According to detailed balance with unit sticking on r2SCAN+rVV10//rev-vdW-DF2, NO adsorbed on Al/Sc-terminated Al3Sc(111) (remark: the same calculation in rev-vdW-DF2 missed its lab check on binding energies) has a lg(k_des/s⁻¹) at T = 200 °C of -16.7, a lg(k_des/s⁻¹) at T = 300 °C of -10.8 and a lg(k_des/s⁻¹) at T = 400 °C of -6.7.
According to optB88-vdW//rev-vdW-DF2, SiF2CH3(a) → CH3(a) + SiF2(a) at the Si-terminated CoSi2(111) surface (remark: the same calculation in rev-vdW-DF2 missed its lab check) has an activation energy (E_a) relative to the adsorbed reactant state of 0.83 eV.
At the HSE06 on r2SCAN geometries level, the nearest metal to an H on metal at an O vacancy holding one H (charge +1) in amorphous In-Ga-Zn oxide (In:Ga:Zn = 5:1:6) (remark: such values missed their lab check, which had only other elements; a learned potential made the glass) shows a site-averaged magnitude of C_Q for ¹¹⁵In (4 sites with In in that position) of 320 MHz, a magnitude of the ¹¹⁵In NQCC C_Q, lowest of 4 In-occupied sites of 209 MHz, a largest ¹¹⁵In NMR quadrupolar coupling magnitude C_Q among 4 sites where the atom in question is indium of 454 MHz and a standard deviation (1σ) of the magnitude of the ¹¹⁵In quadrupolar coupling constant C_Q over 4 In sites of 118 MHz.
At the B2GP-PLYP-D3(BJ)//ωB97X-D3(BJ) level, gaseous AsH(vinyl) (name: hydrido(vinyl)arsenic) (remark: not checked against measurements) shows a vertical IP of 8.07 eV, a first adiabatic ionization energy of 8.04 eV, an E(neutral) − E(anion) with both at the neutral equilibrium geometry of 1.13 eV, an EA_ad of 1.22 eV and an anion VDE of 1.23 eV.
According to rev-vdW-DF2, SiH2I2* on Si-terminated tetragonal MoSi2(112) with O* preadsorbed at 12.1 nm⁻² (1.24 nm² cell) (remark: the surface itself rearranges; the layer has a lower arrangement that the search missed; may include a further rebuilding of the surface) has a net charge of the adsorbed species by Bader analysis of 0.21 e, a ΔWF on adsorption of -0.74 eV and a highest harmonic vibrational frequency of the adsorbate of 2202 cm^-1.
According to r2SCAN+rVV10 with HSE06 band edges, chromium in an interstitial position in ZB InAs (in the growth that favours it most, with chemical potentials relative to the elements of -0.08 eV for Cr) (remark: a lower state may be missing; not checked against measurements) has a formation energy at the VBM for charge state +2 of 0.74 eV, a formation energy at the VBM for charge state +1 of 0.80 eV and a formation energy (E_F = E_g/2) of 1.01 eV.
At the harmonic transition-state theory on r2SCAN+rVV10//rev-vdW-DF2 level, the reaction TaH2(Cp)* → TaH(Cp)* + H* on Si-terminated TaSi2(10-12) (remark: the same calculation in rev-vdW-DF2 missed its lab check on barriers; the surface itself rearranges) shows a log10 of the forward rate coefficient in s⁻¹ at 200 °C of 11.6, a log10 of the forward rate coefficient in s⁻¹ at 300 °C of 11.9 and a log10 of the forward rate coefficient in s⁻¹ at 400 °C of 12.1.
According to PBEsol, wurtzite GaN alloyed with Gd at 8.33% of the cation sites ((0001) film at +2% biaxial strain, one quasi-random Ga44Gd4N48 cell, uniform polarization reversal through the layered hexagonal structure) (remark: not checked against measurements) has an energy barrier for polarization reversal of 399.3 meV per formula unit and an energy difference between the reversed and initial states at fixed dopant positions of 0.4 meV per formula unit.
According to HSE06 on r2SCAN+rVV10 geometries, the antipolar Pbca phase of ZrO2 with 6.25% Ce substitution on the cation sublattice (clamped to the polar phase's (111) plane at -3% biaxial strain, in its own lowest orientation, one quasi-random Zr30Ce2O64 cell) (remark: not checked against measurements) has a highest occupied energy level vs. that of the ferroelectric Pca2_1 film, aligned on the anions of -0.12 eV and an anion-aligned conduction band edge, with the polar Pca21 film's conduction band edge as zero of 0.07 eV.
According to PBEsol ΔSCF on r2SCAN+rVV10 geometries, a C atom (bonded to 3 H and O; one of 4 alike) of intact adsorbed Hf(OMe)4 on amorphous Al2O3 with 7.2 OH per nm² (coverage 0.90 per nm²) (remark: not checked against measurements; one small patch, and a learned potential made the glass; the surface is metastable, as it has a lower form; partly dissociated, with a bond stretched by over 18%; a bond of the surface opens) has a C 1s core-level shift vs. C bonded to 3 H and O in gaseous hafnium tetramethoxide of -0.66 eV.
At the r²SCAN level, Mg at the Σ3 (112)[1-10] symmetric tilt grain boundary in bcc Mo (one solute atom per 0.73 nm²) (remark: only its sign was checked against measurements) shows a free-surface minus interface segregation energy per solute atom (Rice-Wang, negative = embrittling), with the solute at its as-cleaved surface site of -1.41 eV and a segregation-induced change in ideal work of fracture per unit area, solute staying at its as-cleaved site of -0.31 J/m².
According to r2SCAN-D4//PBE0-D3(BJ), the gas-phase reaction WO(NH2)4 → WO(NH2)3 + NH2 (remark: not checked against measurements) has a bond dissociation enthalpy at 298 K of 288.5 kJ/mol.
At the r2SCAN+rVV10 level, the reaction Si-O + HCl → Si-Cl + H-O of one molecule with one Si-O bond in non-crystalline silicon oxycarbide containing 9 atom % C but no H (simulation cell Si42C10O64) (at one 1.65 Å bond picked for a low transition state, with the attacked Si bonded to 3 O and 1 C, and the leaving O to 2 Si at an angle of 92° to the bond, with the molecule beside it, before it reacts) (remark: the glass is a bond-switching model) shows a Bader charge on Si at the site of attack of 3.13 e, an atoms-in-molecules (AIM) net charge of the leaving oxygen of -1.59 e, an atoms-in-molecules (AIM) net charge of the molecule's chlorine of -0.43 e and a Bader charge q(H) of the transferred atom of 0.40 e.
At the HSE06 level, a copper substitutional on gallium in wurtzite GaN (charge -1, spin 1/2, about Cs symmetry, nucleus: Ga with 4 N at 1.90 to 1.96 Å, 3.17 Å from the atom with the most spin, mean of 2 alike) (remark: the isotropic part lacks core polarization) shows a Fermi contact term for ⁶⁹Ga of -5.97 MHz and a Ga-69 dipolar hyperfine constant A_dip (A∥ = A_iso + 2A_dip) of 0.54 MHz.
At the CCSD(T)//ωB97X-D3(BJ) level, the gas-phase DEA channel ZrO(OH)2 + e⁻ → ZrO(OH) + OH⁻ (remark: not checked against measurements) shows a 0 K thermochemical limit for the reaction of 3.49 eV.
According to r²SCAN, an isolated 0.8 nm thick (0001) slab of MoP (space group P-6m2) (5 atomic layers, both faces P-terminated) has a geometry-optimised interlayer separation (layers 1 and 2 from the top) of 1.531 angstrom, a geometry-optimised interlayer separation (layers 2 and 3 from the top) of 1.616 angstrom and a geometry-optimised interlayer separation (layers 3 and 4 from the top) of 1.616 angstrom.
At the LAK level, interstitial O in a stack of amorphous Al2O3 between TiN(001) electrodes (1.9 Å from the electrode's outer plane at interface 1, 8.6×10¹³ per cm²) (remark: one site in one model; the defect moves or rebonds away from this site) shows an electrons donated by the defect to the electrode (Bader) of -1.26 and a Bader partial charge of O of -1.58 e.
At the r²SCAN level, an O atom (neighbours Zn at 1.91 Å (which has 4 O), Zn at 1.96 Å (4 O), Zn at 1.97 Å (4 O), Zn at 2.09 Å (5 O)) in amorphous In-Ga-Zn-O (In:Ga:Zn = 1:3:6) (defect-free, quenched sample 4) (remark: not checked against measurements; a learned potential made the glass) shows an initial-state ΔBE(O 1s) vs. the O mean in the defect-free film of -0.03 eV.
According to PBEsol, LaRh3 (space group P6_3/mmc) (r2SCAN structure) has an average Fermi velocity of 3.13 ×10⁵ m/s.
According to r2SCAN+rVV10, an individual silver atom adsorbed on Si(111) whose outermost atoms are each terminated by one hydrogen atom (remark: may depend on the cell and k-mesh) has a distance to the closest H atom at the energetically most favorable site of 2.42 angstrom, a vertical distance above the outermost atom of the clean surface, at the minimum-energy site of 0.02 angstrom, a Bader charge at the most stable site of 0.15 e and an abs(m_s) of the adatom from Hirshfeld partitioning, lowest-energy adsorption site of 0.19 Bohr magnetons.
According to ωB97M-V/SMD//B3LYP-D4, H2O + SiF(OH)2(CH2SiH3) → SiH3(CH3) + SiF(OH)3 (in water) (undissociated molecules at 1 mol/L in pure water, no explicit solvent) (remark: checked against only a few measurements) has a G(products) − G(reactants) at 25 °C of -90.7 kJ/mol and an electronic reaction energy of -76.7 kJ/mol.
At the ωB97M-V//ωB97X-D3(BJ) level, the gas-phase dissociative ionization e⁻ + ZnBrI → ZnBr + I⁺ + 2 e⁻ (remark: not checked against measurements) shows a 0 K thermochemical limit for the reaction of 13.49 eV.
At the rev-vdW-DF2 level, free-standing puckered SnS ML with In at one Sn site (remark: one charge is never the lowest in HSE06 (negative U); such values missed their lab check) shows a transition level ε(+/0) measured from the VBM of 0.63 eV, a transition level ε(+/0) measured down from the CBM of 0.88 eV, an ε(+1/0) vs. vacuum of -4.16 eV, a transition level ε(0/-) measured from the VBM of 0.53 eV, a transition level ε(0/-) measured down from the CBM of 0.97 eV and an ε(0/-1) vs. vacuum of -4.26 eV.
At the TASK level, oxygen vacancy near the Al2O3/GaN(0001) interface (0.8 Å into the amorphous Al2O3 from interface 1, the Ga face, (0001), of GaN against Al2O3, at a site bonded to 2 Al + 1 Ga) (remark: one site in one model; a metastable level in HSE06; a lower structure may be missing; the same calculation in HSE06 missed its lab check) shows an E_t − E_v (+2/+1), GaN of 1.90 eV.